Computed values

[DFT (PBEsol)] LaYAl2O6 [R32], neutral Al vacancy, 40-atom cell, from the pure elements: defect formation energy = 12.28 eV
[r²SCAN+rVV10] 2H-molybdenum(IV) sulfide [P63/mmc], neutral sulfur self-interstitial (S_{i}), under +0.75% of biaxial strain in the (0001) plane, 24-atom cell, Mo-rich: defect formation energy = 4.13 eV
[SevenNet-0 (machine-learned potential)] monoclinic Ge2Sb2Te5 (GST-225) [Cm], neutral vacancy on the germanium sublattice (V_{Ge}) (site 1 of 2), 36-atom cell, from the pure elements: defect formation energy = 0.23 eV
[MACE-MPA-0 (machine-learned potential)] zinc-blende CdTe [F-43m], neutral Te-on-Cd antisite, 32-atom cell, Cd-rich: defect formation energy = 2.96 eV
[DFT (PBEsol)] Th2SiGe [Pmc21], neutral Th vacancy (next to 4 Ge and 3 Si), 32-atom cell, from the pure elements: defect formation energy = 3.48 eV
[rev-vdW-DF2] rhombohedral C (carbon) [R-3m], neutral vacancy (V_{C}) (site 2 of 2), 36-atom cell, from the pure elements: defect formation energy = 7.83 eV
[PET-OMAD-S (machine-learned potential)] orthorhombic HfNbC2 [Pmmn], neutral vacancy on the niobium sublattice (V_{Nb}), 32-atom cell, from the pure elements: defect formation energy = 6.63 eV
[DFT-LDA] rhombohedral K2O6BrCl [R3m], neutral vacancy on the chlorine sublattice (V_{Cl}), 70-atom cell, from the pure elements (remark: doubtful: it includes the strain energy of another functional's geometry): defect formation energy = 2.03 eV
[PET-OMat-S (machine-learned potential)] cubic NiTi2 [Fm-3m], neutral vacancy on the titanium sublattice (V_{Ti}), 24-atom cell, Ni-rich: defect formation energy = 1.11 eV
[DFT (PBEsol)] rhombohedral ZrSiC2 [R3m], neutral vacancy on the silicon sublattice (V_{Si}), 28-atom cell, from the pure elements: defect formation energy = 6.94 eV
[DFT (PBE)] orthorhombic CsBC7 [Amm2], neutral vacancy on the boron sublattice (V_{B}), 36-atom cell, from the pure elements (remark: doubtful: it includes the strain energy of another functional's geometry): defect formation energy = 6.72 eV
[DFT (PBEsol)] rhombohedral B6N5P [R3], neutral boron-on-phosphorus antisite (B_{P}), 48-atom cell, from the pure elements: defect formation energy = 2.11 eV